Simulation summary

HSE06 hybrid DFT predicts that a (100) film of SrPd2Si2 (about 8 Å thick, with Zn for the outermost Pd) has a work function φ of 3.8 eV. HSE06 hybrid DFT gives the (100) face of monoclinic MgGa5 (C2/m) (thickness t = 9.1 Å) a work function φ of 4.0 eV.